First-principles data

titanium mononitride (space group Fm-3m), step B, running along a close-packed row and exposing a triangular microfacet, on the titanium-terminated (111) surface, 1 ML step without reconstruction, from vicinal (331) (w_terrace = 6.0 Å), 2nd most stable step-edge termination at mid-range μ in PBEsol, CN_min = 2 (Ti), ΔN_N = −0.33 per period referenced to bulk and terraces by DFT (PBEsol) (remark: the same calculation in r2SCAN+rVV10 missed its lab check; the unreconstructed terrace may be unstable against steps) -> step formation energy per period (chemical potentials midway between the pure elements' limits) 864 meV, step formation energy per length (chemical potentials midway between the pure elements' limits) 290.1 meV/Å, step formation energy per period (Ti-rich, at pure Ti's chemical potential) 216 meV, step formation energy per period (N-rich, at pure N's chemical potential) 1512 meV
hydroxylated hexagonal La2O3(0001), with 10.0 OH per nm², reaction O-H* + TaCl5 → O-TaCl4* + HCl (first ligand exchange), 1.20 nm² cell by ωB97M-V//r2SCAN+rVV10 (remark: r2SCAN+rVV10 missed its lab check on barriers; a higher saddle may lie on the way; the saddle covers only a later part of the step; the saddle may be that of another motion) -> transition-state energy (relative to the separated reactants) -2.69 eV
Ge(001)-2x1:H, reaction H* + H* → H2(g) (recombinative desorption) at facing atoms of two dimer rows (Ge-H and Sn-H), cell cross-section 2.56 nm² parallel to the surface by transition-state theory on rev-vdW-DF2//r2SCAN+rVV10 (remark: r2SCAN+rVV10 missed its lab check on barriers) -> log10 of the rate constant of crossing the barrier in s⁻¹ (300 °C) 2.4, log10 of the rate constant of crossing the barrier in s⁻¹ (400 °C) 4.1, log10 of the rate constant of crossing the barrier in s⁻¹ (500 °C) 5.3
boron nitride (space group F-43m), Bi substituting for B by DD-RSH-CAM (remark: not converged with the cell's size) -> emission width at 300 K (hole capture at charge +1) 0.67 eV
HNMe2 adsorbed on Ge(111), with one Cl on each top Ge atom, molecular adsorption, coverage 0.80 nm⁻² by r2SCAN+rVV10 (remark: the gap nearly closes, so it's sensitive to the cell and method) -> deformation energy of the surface 0.00 eV, deformation energy of the adsorbate 0.00 eV, interaction energy of the deformed adsorbate and surface -0.26 eV, nonlocal dispersion term of the adsorption energy -0.16 eV
Pca2₁ HfO2 with Si on 6.25% and Sn on 6.25% of the cation sites, fully relaxed, one Hf28Si2Sn2O64 SQS, lowest unconstrained polarization switching pathway found for 32 f.u. by HSE06 on r2SCAN+rVV10 geometries (remark: the polar phase is strongly distorted; the saddle is unconfirmed) -> calculated band gap (at the transition state) 6.00 eV
Al3Ti (space group I4/mmm), free-standing 1.83 nm thick (101) film, D022 structure, 21 atomic layers, both faces Al-terminated and cut 0.87 Å above the next Al layer, 300 K, current along [010], by projection on atomic spheres by r2SCAN meta-GGA -> share of the ballistic conductance (layer 7 from the top, Ti) 16.0 %, share of the ballistic conductance (layer 8 from the top, Al) 0.9 %, share of the ballistic conductance (layer 9 from the top, Al) 0.9 %, share of the ballistic conductance (layer 10 from the top, Al) 0.8 %, share of the ballistic conductance (layer 11 from the top, Ti) 16.0 %
clean 2×1-reconstructed Si(001) surface, band of the antisymmetric C-H stretch of CH3 bonded to Ge (2 modes per cell) at the reacting site after the step GeH3CH3(g) → GeH2CH3* + H* (at the two atoms of one dimer (bare Si and bare Si)), cell covering 2.4 square nanometres by r2SCAN+rVV10 (remark: the product may have lower forms) -> harmonic wavenumber of the band's lowest mode 3118 cm-1, harmonic wavenumber of the band's highest mode 3128 cm-1
clean Ta(110) surface after uptake of 9.8 O atoms/nm², reaction H2O(g) → O(surface) + H2(g), simulation cell with a 0.92 nm² cross-section parallel to the surface by RPBE//r2SCAN+rVV10 (remark: r2SCAN+rVV10 missed its lab check) -> mean reaction energy (from zero up to this coverage) -2.03 eV
additional cobalt atom in the amorphous Sc2O3 matrix, +3 charge state, Fermi level at the middle of the gap, averaged over supercells using the most stable site in each by DD-PBE0 on r2SCAN geometries (remark: not checked against measurements; a learned potential made the glass) -> solution energy (against a free Co atom) -2.36 eV
the gas-phase dissociative electron attachment e⁻ + WOF4(NHMe2) → WF4(NHMe2)⁻ (as loosely held pieces) + O by PBE0-D3(BJ)//ωB97X-D3(BJ) (remark: not checked against measurements) -> thermochemical threshold energy at 0 K 5.97 eV
bare Ir(111), ordered monolayer of the alcohol C10H5F17O (R-OH → RO* + ½ H2, R = 1H,1H,2H,2H-perfluorodecyl), 3.14 molecules per nm², 2 per cell by rev-vdW-DF2 (remark: this kind of calculation missed its lab check) -> monolayer thickness (from the uncoated surface's top atom to the molecules', not counting H) 12.7 Å
amorphous indium gallium zinc oxide with an atomic ratio of In:Ga:Zn = 1:1:4, Zn atom (neighbours O at 1.84, 1.85 and 1.96 Å; nearest metal Zn at 2.77 Å; 3.69 Å from the defect) at an O vacancy (charge +2; the missing O was bonded to 1 Ga and 3 Zn; nearest metals Ga at 1.8 Å, Zn at 2.0 Å, Zn at 2.3 Å, Zn at 2.5 Å and Ga at 2.9 Å) by HSE06 ΔSCF on r2SCAN geometries (remark: not checked against measurements; a learned potential made the glass; without the cell's charged background, about 0.2 eV higher per unit of positive charge) -> core-level Zn 2p binding-energy shift (relative to its element's mean in the defect-free film) 0.81 eV
zinc-blende GaP (space group F-43m), Si on Ga's site next to a vacancy of Ga, charge 0, Cs symmetry, local vibrational mode: the 2nd highest of 4 by r2SCAN meta-GGA (remark: the ground state's spin is unsure) -> share of the mode's kinetic energy (on the defect's Si) 0.54, share of the mode's kinetic energy (on a P 2.30 Å from the defect's Si, the higher in share of 2 such) 0.20, share of the mode's kinetic energy (on a P 2.30 Å from the defect's Si, the lower in share of 2 such) 0.19, angle of the motion from a ⟨110⟩ direction (for the defect's Si) 1 degrees
MgSiO3 in the amorphous state, one He atom, at one cell's bottleneck, in a ring of 2 Mg, 3 Si and 5 O atoms, centred 1.82 Å from the nearest atom of the undisturbed glass, closest contact He to Mg 1.88 Å by r2SCAN+rVV10 (remark: a learned potential made the glass) -> length of the hop over the barrier 6.0 Å, largest net move of an atom of the glass in the hop over the barrier 0.3 Å, barrier of that single hop from its shallower side (at coarser settings) 0.10 eV, barrier of that single hop from its deeper side (at coarser settings) 0.79 eV
ZnInGaO4 (space group R3m), Pt on Ga's site, ordered model, neutral, 1 unpaired electron, 1e20 defects/cm³, averaged over directions by PBEsol (partly with r2SCAN force constants) + T-matrix and Boltzmann transport (remark: the same calculation in r2SCAN missed its lab check; leaves out scattering by the defect's spin or reorientation; the real, disordered material conducts heat much less well) -> lattice thermal conductivity at 200 K 21.9 W/(m K), lattice thermal conductivity at 400 K 11.2 W/(m K), lattice thermal conductivity at 600 K 7.73 W/(m K)